Calculated properties

crystal, symmetry, system, method, remark, result, measured
ordered Ta₀.₇₅Nb₀.₂₅S₂, #164, -, r2SCAN+D3(BJ), -, electronic density of states near the Fermi level (within about 0.4 eV) 0.465 states/eV per atom, -
La₂O₃ (lanthanum oxide), #12, "neutral vacant O site (VO) (4-fold site), -2.4% biaxial strain in the (101̄0) plane, 30-atom supercell", HSE06@PBE, -, computed largest spacing between adjacent energy levels near the Fermi level 4.154 eV; computed occupied-unoccupied gap 0.918 eV, "undoped La2O3 (P-3m1): band gap = 6.0 eV (indirect, approximate)"
rock-salt hafnium nitride, #225, "O substituting for N (ON), 1/16 substitution", PBE, -, unit-cell edge length a 4.552 Å; average of the 6 shortest interatomic distances from the doping site 2.377 Å; relative change in mean atomic volume 0.284 %, -
ordered Zr₀.₅Ti₀.₅Te₂, #10, "two-dimensional structure, 2 layers thick", LDA, -, computed bandgap energy 0.0 eV, -
Cd₄SrBaP₄, #12, "neutral interstitial Cu atom (Cuᵢ), 30-atom supercell, referenced to the pure elements", r2SCAN, -, defect formation enthalpy ΔHf 1.9 eV, -
Ta, Im-3m, -, PW91, -, electronic density of states near the Fermi level (within about 0.4 eV) 1.324 states/eV per atom, -
BaTeO₄ (barium tellurate), #88, -, PBEsol, -, Voigt–Reuss–Hill shear modulus 24.44 GPa; VRH Young's modulus 64.84 GPa; elastic modulus C11 100.6 GPa; elastic modulus C12 62.63 GPa; elastic modulus C13 41.24 GPa; elastic modulus C33 80.37 GPa, -
ordered Si₀.₅Ge₀.₂₅Sn₀.₂₅, #156, "Ga substituting for Si (GaSi) (next to 3 Si and 1 Sn), Ga doping level: 25%", PBEsol, -, electronic density of states near the Fermi level (within about 0.4 eV) 0.226 states/eV per atom, -
hcp Li, P63/mmc, "(0001) surface, 10.0 Å film", MEAM (force field), -, specific surface energy 0.4 J m-2, -
PtSeTe (112̄0), #156, 7.8 Å thick, rev-vdW-DF2, doubtful: it includes the strain energy of another functional's geometry, specific surface energy 1.1 J m-2, -
TaPt3S8, -, sheet, PBE, -, vacuum work function 5.1 eV, -
Sn₃Rb₂CsBr₉, #164, -, PBE, -, enthalpy of formation -1.3 eV atom⁻¹, -
ordered Sn₀.₅Ge₀.₅O₂, #13, "neutral interstitial H atom (Hᵢ), 24-atom supercell, referenced to the pure elements", r2SCAN+D3(BJ)-ATM, doubtful: it includes the strain energy of another functional's geometry, defect formation enthalpy ΔHf 1.8 eV, -
CuBiSeO (100), #129, 4.0 Å thick, PBE, -, computed Eg (direct) 0.492 eV, -
rhombohedral bismuth triiodide, -, "two-dimensional structure, 3 layers thick", PBE+D3(BJ), -, electron affinity (EA) 3.9 eV, -
TaBiS₂Se₂, #8, -, PBE+D3(BJ), -, average layer spacing d_avg 6.099 Å, -